Simulation summary

1. GeHfO8Pb2 (space group Pmmm): r2SCAN hole effective mass m_h* harmonically averaged over directions 2.217 m_0
2. silicon carbide (space group P3m1), under biaxial strain of +1.5% in the (11-20) plane: PBEsol theoretical smallest direct gap 2.660 eV; vs measured: unstrained SiC (3C, F-43m): smallest direct gap = 6.0 eV (298 K)